HSE06+D3(BJ) run on C₆H₃F₃ in C2/c finished: calculated band gap = 5.67 eV